r2SCAN-D4//ωB97X-D3(BJ) predicts that gas-phase abstraction from ZrF4 by CH3 to form ZrF3 and CH3F (remark: the same calculation in ωB97M-V missed its lab check on transition metals' reaction enthalpies) has a 298 K reaction enthalpy of 206.3 kJ/mol.